Simulation summary

crystal, system, theory, result
an isolated pair of neutral F and Re atoms, "lowest electronic state found, positive if the Re end is positive", scalar-relativistic r2SCAN, dipole moment with the atoms 0.2 Å apart -0.30 D; dipole moment with the atoms 0.25 Å apart -0.91 D; dipole moment with the atoms 0.3 Å apart 0.22 D; dipole moment with the atoms 0.35 Å apart 2.16 D; dipole moment with the atoms 0.4 Å apart -0.10 D; dipole moment with the atoms 0.45 Å apart -0.69 D
gaseous C9H27B3N6 (SMILES CN(C)B1N(C)B(N(C)C)N(C)B(N(C)C)N1C), "from the crystal with space group P-1, 2 formula units per primitive cell", rev-vdW-DF2, dipole moment 0.76 D; average length of the B–N bonds 1.451 Å